Computed values

With r2SCAN+rVV10, we obtain for CH3NH3SnI3 (space group Pm) a N 2p orbital occupancy per atom of 3.6, a N 2p-band center vs. VBM (occupied states) of -10.38 eV, a H 1s orbital occupancy per atom of 0.5, a H 1s-band center vs. VBM (occupied states) of -8.23 eV, a Sn 5s orbital occupancy per atom of 1.9 and a Sn 5s-band center vs. VBM (occupied states) of -6.59 eV.

Calculations on Pt5Cu2Ge (space group Pbam) with r2SCAN yield a Pt 5d orbital occupancy per atom of 9.1, a DOS-weighted average of E − EF over occupied Pt 5d states of -3.33 eV, a Cu 3d orbital occupancy per atom of 9.7, a DOS-weighted average of E − EF over occupied Cu 3d states of -2.30 eV, a Ge 4s orbital occupancy per atom of 1.4 and a DOS-weighted average of E − EF over occupied Ge 4s states of -10.01 eV.

With r2SCAN+rVV10, we obtain for Ba2RhCu2 (space group R-3m) a Ba 5p orbital occupancy per atom of 6.0, a DOS-weighted average of E − EF over occupied Ba 5p states of -14.40 eV, a Rh 4d orbital occupancy per atom of 8.8, a DOS-weighted average of E − EF over occupied Rh 4d states of -2.11 eV, a Cu 3d orbital occupancy per atom of 9.8 and a DOS-weighted average of E − EF over occupied Cu 3d states of -3.19 eV.

Calculations on ScRh5 (space group Cmmm) with r2SCAN yield a Sc 3d orbital occupancy per atom of 1.8, a DOS-weighted average of E − EF over occupied Sc 3d states of -2.45 eV, a Rh 4d orbital occupancy per atom of 8.2 and a DOS-weighted average of E − EF over occupied Rh 4d states of -2.74 eV.

With r2SCAN, we obtain for Ba2InRuO6 (space group P-3m1) a Ru 4d orbital occupancy per atom of 5.6, a Ru 4d-band center vs. VBM (occupied states) of -4.17 eV, an O 2p orbital occupancy per atom of 5.1 and an O 2p-band center vs. VBM (occupied states) of -2.57 eV.

With r2SCAN+rVV10, we obtain for C8H10N4O4 (space group P-1) a N 2p orbital occupancy per atom of 3.5 and a N 2p-band center vs. VBM (occupied states) of -4.32 eV.

With r2SCAN+rVV10, we obtain for C10H11N3O3 (space group P-1) a C 2p orbital occupancy per atom of 2.7, a C 2p-band center vs. VBM (occupied states) of -4.91 eV, a H 1s orbital occupancy per atom of 0.7, a H 1s-band center vs. VBM (occupied states) of -5.57 eV, an O 2p orbital occupancy per atom of 4.4 and an O 2p-band center vs. VBM (occupied states) of -3.41 eV.

Calculations on Zr2Ru3In (space group P4/mmm) with r2SCAN yield an In 5p orbital occupancy per atom of 2.1 and a DOS-weighted average of E − EF over occupied In 5p states of -3.35 eV.

Calculations on NbW2Se2S4 (space group R3m) with r2SCAN+rVV10 yield a S 3p orbital occupancy per atom of 4.3 and a DOS-weighted average of E − EF over occupied S 3p states of -4.23 eV.

Calculations on Zr4RhGa (space group I422) with r2SCAN yield a Zr 4d orbital occupancy per atom of 3.0, a DOS-weighted average of E − EF over occupied Zr 4d states of -1.46 eV, a Rh 4d orbital occupancy per atom of 8.3, a DOS-weighted average of E − EF over occupied Rh 4d states of -3.07 eV, a Ga 4s orbital occupancy per atom of 1.1 and a DOS-weighted average of E − EF over occupied Ga 4s states of -6.87 eV.

With r2SCAN, we obtain for Y2Rh4Ga3Ge (space group P-4m2) a Ga 4p orbital occupancy per atom of 2.1, a DOS-weighted average of E − EF over occupied Ga 4p states of -3.10 eV, a Ge 4s orbital occupancy per atom of 1.3, a DOS-weighted average of E − EF over occupied Ge 4s states of -9.32 eV, a Ge 4p orbital occupancy per atom of 2.7 and a DOS-weighted average of E − EF over occupied Ge 4p states of -3.66 eV.

Calculations on Ti4W2C3P3 (space group C2/c) with r2SCAN yield a P 3p orbital occupancy per atom of 3.7 and a DOS-weighted average of E − EF over occupied P 3p states of -4.13 eV.

With r2SCAN, we obtain for KSr2BiF8 (space group I4/mmm) a F 2p orbital occupancy per atom of 5.7 and a F 2p-band center vs. VBM (occupied states) of -2.05 eV.

Calculations on Ca2Au6In (space group P-3m1) with r2SCAN yield an Au 5d orbital occupancy per atom of 9.8, a DOS-weighted average of E − EF over occupied Au 5d states of -4.47 eV, an In 5s orbital occupancy per atom of 1.4, a DOS-weighted average of E − EF over occupied In 5s states of -6.03 eV, an In 5p orbital occupancy per atom of 2.7 and a DOS-weighted average of E − EF over occupied In 5p states of -3.07 eV.

With r2SCAN, we obtain for V4Ga2N (space group I41/amd) a N 2p orbital occupancy per atom of 4.1 and a DOS-weighted average of E − EF over occupied N 2p states of -6.15 eV.

With r2SCAN, we obtain for LiTaTeO6 (space group R3) a Ta 5d orbital occupancy per atom of 2.3, a Ta 5d-band center vs. VBM (occupied states) of -3.65 eV, a Te 5s orbital occupancy per atom of 0.6, a Te 5s-band center vs. VBM (occupied states) of -9.50 eV, a Te 5p orbital occupancy per atom of 1.2 and a Te 5p-band center vs. VBM (occupied states) of -5.63 eV.

Calculations on CsAcHfS4 (space group P21/m) with r2SCAN+rVV10 yield a Cs 5p orbital occupancy per atom of 6.0, a Cs 5p-band center vs. VBM (occupied states) of -7.16 eV, an Ac 6d orbital occupancy per atom of 1.7, an Ac 5f orbital occupancy per atom of 0.5, an Ac 5f-band center vs. VBM (occupied states) of -2.70 eV and a Hf 5d orbital occupancy per atom of 2.7.

With r2SCAN, we obtain for Ti6PtSb2 (space group P-62m) a Sb 5p orbital occupancy per atom of 3.8 and a DOS-weighted average of E − EF over occupied Sb 5p states of -3.90 eV.

With r2SCAN, we obtain for La3Ce2PuN6 (space group C2/m) a N 2p orbital occupancy per atom of 3.9 and a DOS-weighted average of E − EF over occupied N 2p states of -2.67 eV.

With r2SCAN+U, we obtain for Y2NiPdO6 (space group C2/m) an Y 4d orbital occupancy per atom of 1.2, an Y 4d-band center vs. VBM (occupied states) of -3.35 eV, a Ni 3d orbital occupancy per atom of 8.2, a Ni 3d-band center vs. VBM (occupied states) of -2.91 eV, a Pd 4d orbital occupancy per atom of 7.9 and a Pd 4d-band center vs. VBM (occupied states) of -3.86 eV.

Calculations on LaAg3Ga3 (space group P21/m) with r2SCAN yield a Ga 4s orbital occupancy per atom of 1.2, a DOS-weighted average of E − EF over occupied Ga 4s states of -6.50 eV, a Ga 4p orbital occupancy per atom of 2.3 and a DOS-weighted average of E − EF over occupied Ga 4p states of -2.96 eV.

Calculations on La2Rh4SnP3 (space group P-4m2) with r2SCAN yield a Sn 5s orbital occupancy per atom of 1.3, a DOS-weighted average of E − EF over occupied Sn 5s states of -7.87 eV, a Sn 5p orbital occupancy per atom of 2.4, a DOS-weighted average of E − EF over occupied Sn 5p states of -3.85 eV, a P 3p orbital occupancy per atom of 3.5 and a DOS-weighted average of E − EF over occupied P 3p states of -4.47 eV.

With r2SCAN+rVV10, we obtain for Nb2OTe4Cl10 (space group P-1) a Te 5p orbital occupancy per atom of 3.6, a Te 5p-band center vs. VBM (occupied states) of -2.13 eV, a Cl 3p orbital occupancy per atom of 5.4 and a Cl 3p-band center vs. VBM (occupied states) of -2.14 eV.

With r2SCAN+rVV10, we obtain for NiRhTe4 (space group C2/m) a Te 5p orbital occupancy per atom of 4.1 and a DOS-weighted average of E − EF over occupied Te 5p states of -3.44 eV.